Computed values

Compound, Space group, Method, Result
PaTe3, P2_1/m, r²SCAN+rVV10, 6d orbital population per Pa atom (occupied states) 2.9; 5f orbital population per Pa atom (occupied states) 1.7; Pa 5f-band center vs. E_F (occupied states) -1.25 eV; 5s orbital population per Te atom (occupied states) 1.7; Te 5s-band center vs. E_F (occupied states) -11.07 eV; 5p orbital population per Te atom (occupied states) 4.1
LaEuGa3O7, Cmm2, DFT-r2SCAN, 5d orbital population per La atom (occupied states) 1.0; La 5d-band center vs. E_F (occupied states) -6.33 eV; 4f orbital population per La atom (occupied states) 0.2; La 4f-band center vs. E_F (occupied states) -5.54 eV; 5d orbital population per Eu atom (occupied states) 0.8; Eu 5d-band center vs. E_F (occupied states) -6.07 eV
KAcPo2, R-3m, r²SCAN+rVV10, 6p orbital population per Po atom (occupied states) 4.7; Po 6p-band center vs. VBM (occupied states) -1.14 eV
C3H9Cl2CuNO2, P21/c, r²SCAN+rVV10, 2p orbital population per C atom (occupied states) 2.8; C 2p-band center vs. VBM (occupied states) -5.38 eV; 2p orbital population per O atom (occupied states) 4.8; O 2p-band center vs. VBM (occupied states) -4.79 eV; 3p orbital population per Cl atom (occupied states) 5.6; Cl 3p-band center vs. VBM (occupied states) -2.04 eV
La6Sb2TeS3, C2/m, r²SCAN+rVV10, 5d orbital population per La atom (occupied states) 2.1; 4f orbital population per La atom (occupied states) 0.2; La 4f-band center vs. E_F (occupied states) -2.15 eV; 5s orbital population per Sb atom (occupied states) 1.5; Sb 5s-band center vs. E_F (occupied states) -9.11 eV; 5p orbital population per Sb atom (occupied states) 3.7
BaTcO4Cl, C2/m, DFT-r2SCAN, 5p orbital population per Ba atom (occupied states) 5.9; Ba 5p-band center vs. VBM (occupied states) -10.79 eV; 4d orbital population per Tc atom (occupied states) 4.2; Tc 4d-band center vs. VBM (occupied states) -5.74 eV; 2p orbital population per O atom (occupied states) 4.7; O 2p-band center vs. VBM (occupied states) -3.41 eV
Rb3PbF6, P2_1/c, DFT-r2SCAN, 4p orbital population per Rb atom (occupied states) 6.0; Rb 4p-band center vs. VBM (occupied states) -9.56 eV; 6s orbital population per Pb atom (occupied states) 1.4; Pb 6s-band center vs. VBM (occupied states) -5.85 eV; 6p orbital population per Pb atom (occupied states) 0.7; Pb 6p-band center vs. VBM (occupied states) -4.49 eV
K2TlCeCl6, P2_1/c, r²SCAN+U, 4f orbital population per Ce atom (occupied states) 1.2; Ce 4f-band center vs. VBM (occupied states) -0.23 eV; 3p orbital population per Cl atom (occupied states) 5.5; Cl 3p-band center vs. VBM (occupied states) -2.97 eV
Y3Sb5O12, I-43m, DFT-r2SCAN, 2p orbital population per O atom (occupied states) 5.0; O 2p-band center vs. VBM (occupied states) -2.82 eV
Ba3Ag2Sn7, Cmmm, DFT-r2SCAN, 5p orbital population per Ba atom (occupied states) 6.0; Ba 5p-band center vs. E_F (occupied states) -13.71 eV; 4d orbital population per Ag atom (occupied states) 9.8; Ag 4d-band center vs. E_F (occupied states) -5.16 eV; 5s orbital population per Sn atom (occupied states) 1.7; Sn 5s-band center vs. E_F (occupied states) -6.97 eV
C14H13O5P, P-1, r²SCAN+rVV10, 2p orbital population per O atom (occupied states) 4.8; O 2p-band center vs. VBM (occupied states) -4.36 eV
HfFe4Ni15, P4/mmm, DFT-r2SCAN, 5d orbital population per Hf atom (occupied states) 3.3; Hf 5d-band center vs. E_F (occupied states) -3.45 eV; 3d orbital population per Fe atom (occupied states) 6.5; Fe 3d-band center vs. E_F (occupied states) -3.86 eV; 3d orbital population per Ni atom (occupied states) 8.8; Ni 3d-band center vs. E_F (occupied states) -2.42 eV
FrCe2Br8, P-1, r²SCAN+U, 5d orbital population per Ce atom (occupied states) 1.9; 4f orbital population per Ce atom (occupied states) 1.0; Ce 4f-band center vs. VBM (occupied states) -0.62 eV; 4p orbital population per Br atom (occupied states) 5.3; Br 4p-band center vs. VBM (occupied states) -1.74 eV
Ag5Au6Ga, Immm, DFT-r2SCAN, 4p orbital population per Ga atom (occupied states) 2.5; Ga 4p-band center vs. E_F (occupied states) -4.21 eV
CsUP3O11, P2_1/c, DFT-r2SCAN, 3p orbital population per P atom (occupied states) 1.1; P 3p-band center vs. VBM (occupied states) -5.66 eV; 2p orbital population per O atom (occupied states) 4.8; O 2p-band center vs. VBM (occupied states) -2.73 eV
BaY4Zn5, P4/mmm, DFT-r2SCAN, 5p orbital population per Ba atom (occupied states) 6.0; Ba 5p-band center vs. E_F (occupied states) -14.12 eV; 4d orbital population per Y atom (occupied states) 2.5; Y 4d-band center vs. E_F (occupied states) -1.70 eV; 3d orbital population per Zn atom (occupied states) 9.9; Zn 3d-band center vs. E_F (occupied states) -7.19 eV